{"formula": "LaCuAlSi2", "sg": "I4mm, no. 107", "xc": "r²SCAN+D3(BJ)-ATM", "DOS within ~0.2 eV of EF [states/eV per atom]": 0.219}
{"formula": "Mg4IrPdGe2", "sg": "P-6m2, no. 187", "xc": "r²SCAN+SOC", "DOS within ~0.2 eV of EF [states/eV per atom]": 0.164}